We ran HSE06 hybrid DFT on WMoSTe3 (P3m1) and found that its computed largest energy gap near the Fermi level is 0.321 eV and its computed E<sub>LUMO</sub> − E<sub>HOMO</sub> is 0.321 eV.